Calculated properties

[r2SCAN] Al7PAs2Sb4 [#160]: hole mass (harmonic mean over directions) = 0.287 m_e
[r2SCAN] AlGa4NP4 [P1], -2.4% biaxial strain in the (001) plane, other dimensions held: hole mass (harmonic mean over directions) = 0.398 m_e, energy relative to the unstrained cell = 17.13 meV/atom, mean in-plane stress, positive in tension = -6.609 GPa
[r2SCAN] AgZnAlSe3 [#8], ordered Cm structure with 57% unlike-atom pairs: hole mass (harmonic mean over directions) = 0.948 m_e, energy relative to the Cm order with 71% unlike pairs = 11.21 meV/atom
[r2SCAN] MgCd5ZnTe7 [#160], ε = +2% along [11-20], all other strain components zero: hole mass (harmonic mean over directions) = 0.284 m_e, energy relative to the unstrained cell = 2.345 meV/atom, uniaxial stress, positive in tension = 1.231 GPa
[r2SCAN] Na2ZnSiSe4 [#82], at 2 gigapascals: hole mass (harmonic mean over directions) = 0.546 m_e
[PBEsol+D3] Rb2LiAuH6 [#139], uniaxially strained by -0.5% along [100] (remark: doubtful): hole mass (harmonic mean over directions) = 0.823 m_e
[rVV10] C4H9N [#14], strained +4.5% in shear between [100] and [010] (remark: doubtful: the cell isn't fully relaxed): hole mass (harmonic mean over directions) = 3.030 m_e, energy relative to the unstrained cell = 0.330 meV/atom, shear stress = 0.295 GPa
[r2SCAN] BaGaBO4 [#62], in the unit cell of PbGaBO4: hole mass (harmonic mean over directions) = 2.341 m_e